1. orthorhombic Mg2SSe3Sn2 (Pmm2, #25): r²SCAN conduction-band effective mass 0.26 m₀
2. cubic GaNbO4 (F-43m, #216): optB86b-vdW conduction-band effective mass 0.83 m₀
3. monoclinic HgMg4O6Zn (C2/m, #12): r²SCAN conduction-band effective mass 0.30 m₀
4. rhombohedral AgF6Sb (R-3, #148): GGA-PBEsol conduction-band effective mass 0.66 m₀
5. trigonal Ga5In3P8 (P3m1, #156): GGA-PBEsol conduction-band effective mass 0.17 m₀
6. tetragonal Ag2Te4TiZn (I-4, #82): N12 conduction-band effective mass 0.63 m₀
7. trigonal K2P2PbSn (P3m1, #156): LDA (remark: doubtful) conduction-band effective mass 0.12 m₀
8. monoclinic AlGa3SeTe5 (Cm, #8): r²SCAN conduction-band effective mass 0.20 m₀
9. trigonal Ag2BaP2Sr (P-3m1, #164): r²SCAN (remark: doubtful) conduction-band effective mass 1.01 m₀
10. rhombohedral In2MgO6Si (R-3, #148): MGGAC conduction-band effective mass 0.32 m₀
11. rhombohedral Cd3S4Sb2Te2 (R-3m, #166): rVV10 conduction-band effective mass 0.33 m₀
12. rhombohedral AsIn8P7 (R3m, #160): r²SCAN conduction-band effective mass 0.06 m₀